| Formula | Space group | Method | Remark | Theoretical band gap [eV] |
|---|---|---|---|---|
| BaScTe3 | C2/m | r2SCAN+rVV10 | - | 1.09 |
| HgH2F5 | P1 | HSE | - | 2.26 |
| C21H14ClFO2 | P-1 | r2SCAN+rVV10 | - | 2.45 |
| LaZnAl11O19 | P6_3mc | HSE | - | 6.84 |
| Cs3RbRu2O8 | P-3m1 | HSE | - | 2.67 |
| DyAgGe | P-62m | HSE | 4f levels left out | 0.00 |
| Ag2Cr3NbS8 | C2 | HSE | - | 0.51 |
| BaAlSiH | P3m1 | HSE | - | 1.20 |
| Y3CmS6 | P2_1/m | HSE | - | 1.96 |
| Ba2ZrH8 | Pnma | HSE | - | 3.84 |
| CaN2 | C2/c | HSE | - | 0.00 |
| Y4PdSn3 | Pmm2 | HSE | - | 0.00 |
| Sn3Se2Cl2 | C2/m | HSE | - | 0.98 |
| Na3Y2MnS6 | C2/m | HSE | - | 0.67 |
| KTaP2O6(P2O7) | P2_12_12_1 | HSE | - | 5.47 |
| C28H36N2 | P-1 | HSE | - | 5.23 |
| Ca2CuBe2P3 | P6_3/mmc | HSE | - | 0.37 |
| YTcO4Br | C2/m | HSE | - | 1.54 |
| Rb2GaPu3O12 | C2/m | HSE | - | 2.47 |
| Ca2NI | P6_3/mmc | GW (G0W0 from r2SCAN) | - | 3.69 |
| Pb2Ir2O7 pyrochlore | - | HSE | - | 0.51 |
| CeScO3Cl | C2/m | HSE | - | 3.56 |
| Ti6Sn2O | I4/mmm | r²SCAN | - | 0.00 |
| Na3Pu2SbSe6 | C2/m | r2SCAN+rVV10 | - | 0.68 |